{"formula": "Zn3GaAl5Se10S2", "sg": "C2", "xc": "r2SCAN+rVV10", "energy of formation [eV per atom]": -0.9}
{"formula": "Sc5Te6", "sg": "C2/m", "xc": "r2SCAN+rVV10", "energy of formation [eV per atom]": -1.4}
{"formula": "Zr21Si6C6N22", "sg": "R-3m", "xc": "r2SCAN meta-GGA", "shear modulus [GPa]": 179, "Young's modulus [GPa]": 433}
{"formula": "CaLa8Ru27Si17C", "sg": "Cm", "xc": "r2SCAN meta-GGA", "volume [Å³ per atom]": 16}
{"formula": "ZnScInSnO6", "sg": "R3", "case": "(0001) surface", "xc": "r2SCAN meta-GGA", "surface energy [J/m²]": 1.5}
{"formula": "Ca2GaPN4", "sg": "I-4", "xc": "HSE06 hybrid DFT", "net moment [μB per atom]": 0.0}
{"formula": "Tl(SO4)F", "sg": "C2/c", "xc": "r2SCAN+rVV10", "volume [Å³ per atom]": 14}
{"formula": "Cu4Al3Te7", "sg": "C2", "xc": "r2SCAN meta-GGA", "density [g/cm³]": 5.38, "energy above competing phases [meV/atom]": 7, "cohesive energy [eV/atom]": 3.39, "states at Fermi level [per eV per atom]": 0.37}